First-principles data

Ga2AlN2As (Pm) | r²SCAN | density of electronic states g(E) within roughly 0.4 eV on either side of the Fermi level: 0.065 states/eV per atom
L12 Fe$_{3}$Ga, Be substitutional on Fe, 16.7% Be-doped | PBEsol | density of electronic states g(E) within roughly 0.4 eV on either side of the Fermi level: 0.679 states/eV per atom | DOS spin polarization near E$_{F}$: -43.94 % | M$_{tot}$ per cell: 10.12 Bohr magnetons | maximum spin magnetic moment on a single atom: 2.108 Bohr magnetons
Ti$_{2}$TaSn (P4/mmm), neutral Ta antisite on the Ti site, cell size N$_{atoms}$ = 32 | v2-sregTM | density of electronic states g(E) within roughly 0.4 eV on either side of the Fermi level: 0.795 states/eV per atom
YNiSn (P31m) | r²SCAN | density of electronic states g(E) within roughly 0.4 eV on either side of the Fermi level: 0.415 states/eV per atom
Sr$_{2}$AgAu$_{5}$Ga$_{8}$ (I4mm) | r²SCAN | density of electronic states g(E) within roughly 0.4 eV on either side of the Fermi level: 0.342 states/eV per atom
CuZnAs (F-43m), Cd substituting for Zn, 1 in 8 | LDA | density of electronic states g(E) within roughly 0.4 eV on either side of the Fermi level: 0.257 states/eV per atom
YCo$_{4}$Ni$_{8}$ (C2/m), neutral Co antisite on the Ni site (10-fold site), cell size N$_{atoms}$ = 26 | HISS | density of electronic states g(E) within roughly 0.4 eV on either side of the Fermi level: 0.196 states/eV per atom | DOS spin polarization near E$_{F}$: 9.71 % | M$_{tot}$ per cell: 28.48 Bohr magnetons | maximum spin magnetic moment on a single atom: 2.150 Bohr magnetons
VWMoRu (F-43m), Cr substitutional on vanadium, 1 out of 8 | r²SCAN (remark: doubtful: the cells may be in different spin or electronic states, so their differences needn't come from the stated change) | density of electronic states g(E) within roughly 0.4 eV on either side of the Fermi level: 0.845 states/eV per atom | M$_{tot}$ per cell: 5.654 Bohr magnetons
Sr$_{2}$In$_{3}$ (C2/m), Cd substitutional on In (9-fold site), 1 out of 18 | PBEsol | density of electronic states g(E) within roughly 0.4 eV on either side of the Fermi level: 0.756 states/eV per atom
MgYIn (P-62m) | optB88-vdW | density of electronic states g(E) within roughly 0.4 eV on either side of the Fermi level: 0.358 states/eV per atom
TaPtSSe$_{3}$ (P3m1), neutral H in an interstitial position, cell size N$_{atoms}$ = 24 | rev-vdW-DF2 | density of electronic states g(E) within roughly 0.4 eV on either side of the Fermi level: 0.361 states/eV per atom
Mg$_{2}$HfPd$_{9}$ (P4/mmm), Cd substitutional on Mg, 1 out of 4 | optB86b-vdW | density of electronic states g(E) within roughly 0.4 eV on either side of the Fermi level: 0.801 states/eV per atom
In$_{5}$AlN$_{3}$P$_{3}$ (P3m1), neutral F in an interstitial position, cell size N$_{atoms}$ = 36 | r²SCAN | density of electronic states g(E) within roughly 0.4 eV on either side of the Fermi level: 0.128 states/eV per atom
IrPt$_{4}$Ni$_{5}$ (P4/mmm), Pd substitutional on Pt (site 2 of 2), 12.5% Pd-doped | r²SCAN | density of electronic states g(E) within roughly 0.4 eV on either side of the Fermi level: 1.151 states/eV per atom | DOS spin polarization near E$_{F}$: -34.00 % | M$_{tot}$ per cell: 11.25 Bohr magnetons | maximum spin magnetic moment on a single atom: 0.916 Bohr magnetons
ZnPbSe$_{2}$ (P4/mmm) | r²SCAN | density of electronic states g(E) within roughly 0.4 eV on either side of the Fermi level: 0.200 states/eV per atom | Hill shear modulus: 28.69 GPa | E$_{VRH}$: 73.77 GPa | enthalpy of mixing ΔH$_{mix}$ from the Fm-3m end members PbSe and ZnSe: 182.2 meV/atom | Hill-averaged Poisson ratio: 0.286 | polycrystalline longitudinal elastic wave velocity v$_{l}$: 3.626 km s⁻¹
AuCu7Sn8 (P-3m1), neutral Sn vacancy (site 3 of 4), 48-atom cell | r2SCAN+D3(BJ)-ATM+SOC | density of electronic states g(E) within roughly 0.4 eV on either side of the Fermi level: 0.326 states/eV per atom
CaLa$_{2}$Zn (Immm), neutral Ca antisite on the La site, cell size N$_{atoms}$ = 36 | HSE06 | density of electronic states g(E) within roughly 0.4 eV on either side of the Fermi level: 0.768 states/eV per atom
MnAsSe$_{4}$ (P-1) | LDA | density of electronic states g(E) within roughly 0.4 eV on either side of the Fermi level: 0.402 states/eV per atom | DOS spin polarization near E$_{F}$: 0.41 % | maximum spin magnetic moment on a single atom: 2.750 Bohr magnetons
TaNb$_{5}$W (Cm) | PBEsol | density of electronic states g(E) within roughly 0.4 eV on either side of the Fermi level: 1.201 states/eV per atom | enthalpy of mixing ΔH$_{mix}$ from the C2/m end members Ta$_{6}$W and Nb$_{6}$W: 2.483 meV/atom
BaSb3 (C2/m) | r²SCAN | density of electronic states g(E) within roughly 0.4 eV on either side of the Fermi level: 0.158 states/eV per atom
MgCuSi (P31m), Ge substitutional on Si (next to 6 Cu and 3 Mg), 1 out of 9 | PBEsol | density of electronic states g(E) within roughly 0.4 eV on either side of the Fermi level: 0.384 states/eV per atom
TaIr2 (P-1) | OFR2 | density of electronic states g(E) within roughly 0.4 eV on either side of the Fermi level: 0.603 states/eV per atom
CoAu$_{2}$CuSn$_{4}$ (P3m1), neutral Au-site vacancy (next to 1 Au, 1 Cu and 6 Sn), cell size N$_{atoms}$ = 32 | LDA | density of electronic states g(E) within roughly 0.4 eV on either side of the Fermi level: 0.553 states/eV per atom
β-Ti$_{3}$Au (Pm-3n), Pb substitutional on Ti, 1 out of 24 | MVS | density of electronic states g(E) within roughly 0.4 eV on either side of the Fermi level: 1.035 states/eV per atom